DFT results

underdense amorphous InGaZnO4 of density 5.24 g/cm³, O atom (neighbours Ga at 1.87 Å (which has 4 O), Zn at 1.89 Å (3 O), Zn at 2.06 Å (4 O), Zn at 2.12 Å (4 O); 3.26 Å from the defect) at an O vacancy (charge +2; the missing O was bonded to 2 Ga and 2 Zn; nearest metals Zn at 1.8 Å, Zn at 2.5 Å, Ga at 2.5 Å, Ga at 2.6 Å and Zn at 3.5 Å), broadening of 1 eV, energy axis shifted so the ZnO peak matches experiment by LAK with a full core hole on r2SCAN geometries (remark: not checked against measurements; a learned potential made the glass; includes a lasting rearrangement of the glass) -> peak absorption cross section at the oxygen K edge (1st peak out of 5) 1.04 Mb, absolute height of the 2nd of 5 peaks in the oxygen K-edge absorption spectrum 0.91 Mb, absolute height of the 3rd of 5 oxygen K-edge absorption peaks 0.63 Mb, O K-edge absorption cross section at the 4th of 5 peaks 0.49 Mb, O K-edge absorption cross section at the 5th of 5 peaks 0.45 Mb